Simulation summary

Al/Ir-terminated IrAl(110) with adsorbed AlH(CH3)2
functional: optB88-vdW//rev-vdW-DF2
remark: the same calculation in rev-vdW-DF2 missed its lab check; a bond is so stretched that an adsorbate may be little more than its pieces
Ead (negative = bound): -2.78 eV
E_f [reference phases: Al(s), CH4(g), H2(g)]: -1.17 eV

gas-phase reaction ZnEt2(NMe3) → ZnEt2 + NMe3
functional: a collision-limit estimate on ωB97M-V//PBE0-D3(BJ)
remark: not checked against measurements; at the collision or kT/h limit
upper bound on log10(k∞/s⁻¹) at 200 °C: 13.0

alpha-quartz SiO2 [P3221], Mg on Si's site next to N on O's site, charge +1, spin 1, about C1 symmetry, nucleus: Si with 4 O at 1.59 to 1.83 Å, 2.92 Å from the atom with the most spin
functional: PBEsol on HSE06 geometries
spin-up minus spin-down electron count in the atom's Voronoi cell: 0.027 electrons

gallium nitride (GaN), P–vacancy complex (P_N–V_N), in its lowest form at each charge
functional: hybrid DFT (HSE06)
remark: its two charges lie on unlike sites or axes; not checked against measurements
ε(+1/0) − E_VBM at ΔV/V = -1.5% (hydrostatic): 2.743 eV
ε(+1/0) − E_VBM at ΔV/V = +1.5% (hydrostatic): 2.790 eV
thermodynamic transition level ε(+1/0) relative to the valence band maximum under -2% biaxial strain in the (001) plane: 2.664 eV
thermodynamic transition level ε(+1/0) relative to the valence band maximum under +2% biaxial strain in the (001) plane: 2.686 eV
CTL (+1/0) from the valence band edge at -1% strain, [100] uniaxial loading, most favourable orientation: 2.695 eV
CTL (+1/0) from the valence band edge at +1% strain, [100] uniaxial loading, most favourable orientation: 2.746 eV